Calculated properties

r2SCAN meta-GGA gives V3Cu2 (I4/mmm) a volume-specific absorption cross-section σ_abs/V of a small sphere in H₂O (400–700 nm) of 10 μm²/μm³ and a volume-specific absorption cross-section σ_abs/V of a small sphere in H₂O (700–1350 nm) of 3.7 μm²/μm³.
r2SCAN meta-GGA gives Hf2GaN (P63/mmc) a volume-specific absorption cross-section σ_abs/V of a small sphere in H₂O (400–700 nm) of 12 μm²/μm³ and a volume-specific absorption cross-section σ_abs/V of a small sphere in H₂O (700–1350 nm) of 5.4 μm²/μm³.
r2SCAN+U gives Cu3MgFe4O12 (Im-3) a volume-specific absorption cross-section σ_abs/V of a small sphere in H₂O (400–700 nm) of 15 μm²/μm³ and a volume-specific absorption cross-section σ_abs/V of a small sphere in H₂O (700–1350 nm) of 8.4 μm²/μm³.
r2SCAN meta-GGA predicts that CaMg3Zn8 (R3m) has a volume-specific absorption cross-section σ_abs/V of a small sphere in H₂O (400–700 nm) of 8.2 μm²/μm³ and a volume-specific absorption cross-section σ_abs/V of a small sphere in H₂O (700–1350 nm) of 2.5 μm²/μm³.
r2SCAN meta-GGA predicts that Cu3Ge (I4/mmm) has a volume-specific absorption cross-section σ_abs/V of a small sphere in H₂O (400–700 nm) of 22 μm²/μm³ and a volume-specific absorption cross-section σ_abs/V of a small sphere in H₂O (700–1350 nm) of 2.7 μm²/μm³.
r2SCAN+rVV10 gives Zr2TeSe2 (Immm) a volume-specific absorption cross-section σ_abs/V of a small sphere in H₂O (400–700 nm) of 20 μm²/μm³ and a volume-specific absorption cross-section σ_abs/V of a small sphere in H₂O (700–1350 nm) of 11 μm²/μm³.
r2SCAN+rVV10 gives ThReBr (P-3m1) a volume-specific absorption cross-section σ_abs/V of a small sphere in H₂O (400–700 nm) of 11 μm²/μm³ and a volume-specific absorption cross-section σ_abs/V of a small sphere in H₂O (700–1350 nm) of 5.6 μm²/μm³.
r2SCAN meta-GGA gives TbCuIn (P-62m) a volume-specific absorption cross-section σ_abs/V of a small sphere in H₂O (400–700 nm) of 16 μm²/μm³ and a volume-specific absorption cross-section σ_abs/V of a small sphere in H₂O (700–1350 nm) of 5.0 μm²/μm³.
r2SCAN meta-GGA predicts that ordered TiTa0.5Nb0.5 (F-43m) has a volume-specific absorption cross-section σ_abs/V of a small sphere in H₂O (400–700 nm) of 16 μm²/μm³ and a volume-specific absorption cross-section σ_abs/V of a small sphere in H₂O (700–1350 nm) of 5.1 μm²/μm³.
r2SCAN meta-GGA gives Sc6GaS5 (C2/m) a volume-specific absorption cross-section σ_abs/V of a small sphere in H₂O (400–700 nm) of 29 μm²/μm³ and a volume-specific absorption cross-section σ_abs/V of a small sphere in H₂O (700–1350 nm) of 12 μm²/μm³.
r2SCAN meta-GGA predicts that YPd3B (P4mm) has a volume-specific absorption cross-section σ_abs/V of a small sphere in H₂O (400–700 nm) of 16 μm²/μm³ and a volume-specific absorption cross-section σ_abs/V of a small sphere in H₂O (700–1350 nm) of 4.1 μm²/μm³.
r2SCAN meta-GGA predicts that La2Ag2Sn (P4/mbm) has a volume-specific absorption cross-section σ_abs/V of a small sphere in H₂O (400–700 nm) of 19 μm²/μm³ and a volume-specific absorption cross-section σ_abs/V of a small sphere in H₂O (700–1350 nm) of 6.2 μm²/μm³.
r2SCAN meta-GGA gives RhPdPt2 (R-3m) a volume-specific absorption cross-section σ_abs/V of a small sphere in H₂O (400–700 nm) of 11 μm²/μm³ and a volume-specific absorption cross-section σ_abs/V of a small sphere in H₂O (700–1350 nm) of 2.0 μm²/μm³.
r2SCAN meta-GGA predicts that Pd3Pt2Bi2 (C2/m) has a volume-specific absorption cross-section σ_abs/V of a small sphere in H₂O (400–700 nm) of 16 μm²/μm³ and a volume-specific absorption cross-section σ_abs/V of a small sphere in H₂O (700–1350 nm) of 4.3 μm²/μm³.
r2SCAN meta-GGA gives CaPd3Sb2 (C2/m) a volume-specific absorption cross-section σ_abs/V of a small sphere in H₂O (400–700 nm) of 23 μm²/μm³ and a volume-specific absorption cross-section σ_abs/V of a small sphere in H₂O (700–1350 nm) of 6.2 μm²/μm³.
r2SCAN+rVV10 predicts that Sr3Mg2Sb4 (C2/m) has a volume-specific absorption cross-section σ_abs/V of a small sphere in H₂O (400–700 nm) of 5.1 μm²/μm³ and a volume-specific absorption cross-section σ_abs/V of a small sphere in H₂O (700–1350 nm) of 1.0 μm²/μm³.